Simulation summary

Formula & System & Method & Remark & Lattice thermal conductivity at 300 K (free paths limited by boundaries to 20 nm) [W/(m K)] & Lattice thermal conductivity at 300 K (free paths limited by boundaries to 100 nm) [W/(m K)] & Lattice thermal conductivity at 300 K (free paths limited by boundaries to 1000 nm) [W/(m K)] \\
\hline
beta-Si$_{3}$N$_{4}$ & substitutional carbon impurity at the silicon site (C$_{\mathrm{Si}}$), neutral defects, 1 × 10²⁰ cm⁻³, directionally averaged & HSE06 (partly with r²SCAN force constants) + T-matrix and Boltzmann transport & the same calculation in r2SCAN missed its lab check; this method makes the pure crystal's conductivity far too high & 21.5 & 51.0 & 105 \\